* BaZnSb$_{2}$ (Pnma, no. 62): DFT-HSE06 computed band gap with spin-orbit coupling 0.00 eV
* PdAu$_{3}$ (Pmmn, no. 59): DFT-r2SCAN computed band gap with spin-orbit coupling 0.00 eV
* YbMgSn (P-62m, no. 189): DFT-r2SCAN computed band gap with spin-orbit coupling 0.00 eV
* Sr$_{2}$Ir$_{4}$Sn$_{3}$Bi (P-4m2, no. 115): DFT-r2SCAN computed band gap with spin-orbit coupling 0.00 eV
* Ti$_{2}$NiPtGa$_{2}$ (P-6m2, no. 187): DFT-r2SCAN computed band gap with spin-orbit coupling 0.00 eV
* RuRhPt (Pmmn): DFT-r2SCAN computed band gap with spin-orbit coupling 0.00 eV
* ScPd$_{9}$Sb$_{2}$ (P4/mmm, no. 123): DFT-r2SCAN computed band gap with spin-orbit coupling 0.00 eV
* ThMgZn$_{4}$ (P6/mmm, no. 191): DFT-r2SCAN computed band gap with spin-orbit coupling 0.00 eV